Task: estimate the PET-MAD-S 1.6 (machine-learned potential) result for Ba2Ag2BiSb (P-3m1) (superlattice period 2 + 2).
Answer: E_f -0.88 eV/atom

Task: estimate the WC result for SrMgO4 (C2) (remark: doubtful: it includes the strain energy of another functional's geometry).
Answer: E_f -1.73 eV/atom

Q: What does r2SCAN give for MoNi3Cu4 (P-4m2)?
A: The E_f is 0.17 eV/atom.

Task: estimate the rev-vdW-DF2 result for HfTiSeTe3 (Pm).
Answer: E_f -0.87 eV/atom

Q: What does SevenNet-l3i5 (machine-learned potential) give for Ca2AgO3 (C2/m)?
A: The E_f is -1.98 eV/atom.

Task: estimate the PBEsol result for Sc3InSe3S3 (R3) (superlattice period 1 + 1).
Answer: E_f -1.45 eV/atom

Q: What does PET-OMAD-S (machine-learned potential) give for BiInAsP (R3m) (superlattice period 1 + 1)?
A: The E_f is 0.06 eV/atom.

Q: What does RPA@r2SCAN give for Pt2Ag (P-3m1)?
A: The E_f is 0.03 eV/atom.

Task: estimate the LDA result for Cr2CN (C2/m) (superlattice period 2 + 2) (remark: doubtful: it includes the strain energy of another functional's geometry).
Answer: E_f -0.51 eV/atom

Task: estimate the MACE-MPA-0 (machine-learned potential) result for MgIrRuCoC (Pmm2) (4 + 4 superlattice).
Answer: E_f -0.06 eV/atom

Q: What does SOGGA give for Na4SiGeO6 (Cm) (1 + 1 superlattice)?
A: The E_f is -2.08 eV/atom.

Q: What does PBEsol give for Hf2Zr2MnFe3 (P4mm) (superlattice period 2 + 2)?
A: The E_f is -0.25 eV/atom.